Computed values

KNaCdSnS4 (space group C2) | WC (remark: doubtful: it includes the strain energy of another functional's geometry) | ΔE relative to the I-4 ordered structure (100% unlike pairs): 62.69 meV per atom